Calculated properties

Within CCSD(T)//ωB97X-D3(BJ), gaseous BMe2(NC4H8) (name: dimethyl(pyrrolidino)borane) is found to have a vertical ionization energy of 8.80 eV. Within B2GP-PLYP-D3(BJ)//ωB97X-D3(BJ), gaseous SbCl3(py) (name: trichloro(pyridine)antimony) (remark: not checked against measurements) is found to have a vertical ionization energy of 9.29 eV, an adiabatic ionization energy of 8.56 eV, an E(neutral) − E(anion) with both at the neutral equilibrium geometry of 0.10 eV, an adiabatic electron affinity (optimised anion fragmented but still loosely held together) of 1.61 eV and a VDE (fragmented anion, loosely held together) of 3.71 eV. Within B2GP-PLYP-D3(BJ)//ωB97X-D3(BJ), gaseous FeCpMe(CO)2 (name: dicarbonyl(cyclopentadienyl)(methyl)iron) (remark: not checked against measurements; spin-contaminated) is found to have a vertical ionization energy of 7.95 eV, an adiabatic ionization energy of 7.91 eV and an anion vertical electron detachment energy (VEDE) of 0.54 eV. gaseous TiCl3(dmp) (name: trichloro(3-dimethylaminopropyl)titanium) was studied in B2GP-PLYP-D3(BJ)//ωB97X-D3(BJ) (remark: not checked against measurements), where its vertical ionization energy equals 9.22 eV, its E(neutral) − E(anion) with both at the neutral equilibrium geometry equals 1.30 eV, its adiabatic electron affinity (EA_a) equals 1.80 eV and its anion vertical electron detachment energy (VEDE) equals 2.15 eV.